Computed values

Calculations on Sn2In2Ca (P-3m1, trigonal) with optB88-vdW yield an electronic DOS in a window of about ±0.2 eV centered on the Fermi energy of 0.290 states/eV per atom.